Computed values

Formula & Symmetry & Functional & Result \\
\hline
C11H15N5S & P-1 & r2SCAN+rVV10 & elastic constant (C44) 4.9 GPa; elastic constant (C55) 4.6 GPa; elastic constant (C66) 8.6 GPa; elastic constant (C14) 2.3 GPa; elastic constant (C15) 2.1 GPa; elastic constant (C16) -1.2 GPa \\
TaMo6 & R-3 & r²SCAN & elastic constant (C15) 23.0 GPa \\